Calculated properties

* WSiC2 in P63mc: DFT-PBE cell volume per atom 12 Å³/atom